According to rev-vdW-DF2, the transition state for diffusion of O into the Si-terminated tetragonal MoSi2(112) surface (between the most stable absorbed states of O at depths ≤ 2.15 Å and 2.15–4.3 Å, at 1.2 atoms/nm²) has a frequency ν of the softer of the two O vibrations perpendicular to the diffusion path, host held fixed of 412 1/cm and an upper transverse-mode frequency of oxygen in the rigid-lattice approximation of 578 1/cm. According to rev-vdW-DF2, O at a subsurface interstitial site of Si-terminated tetragonal WSi2(112) (most favorable subsurface site in the 2.15–4.3 Å depth range for the most weakly adsorbed atom at a coverage of 9.7 O atoms per nm² (8 per supercell), the rest left on the surface) (remark: the layer reconstructs the surface, and other reconstructions may be lower) has a wavenumber ν̃ of the lowest of three localised oxygen vibrations in a static lattice of 275 1/cm, a vibrational wavenumber of O in the frozen host (intermediate mode of three) of 423 1/cm and a highest of the three vibrational frequencies of O (host atoms fixed) of 707 1/cm.